## dried amorphous SiO2, with strained, exposed Si and 1.4 free OH per nm², reaction SiH3Cl → SiH3* + Cl* (opening one of the surface's Si-O bonds), 1.45 nm² cell, gas at 10 Pa
transition-state theory on optB88-vdW//r²SCAN+rVV10 results
remark: r2SCAN+rVV10 missed its lab check on sticking probabilities; an unconfirmed saddle; one patch of a glass that a learned potential made; the slab has a lower form; with estimated vibrations
Arrhenius activation energy of the reaction from the adsorbed state (250 °C): 0.35 eV
log10 of the rate constant of the reaction from the adsorbed state in s⁻¹ (250 °C): 8.6
log10 of the reverse rate constant in s⁻¹ (250 °C): 1.7
log10 of the forward rate per site in s⁻¹, ignoring the reverse reaction (250 °C): 1.5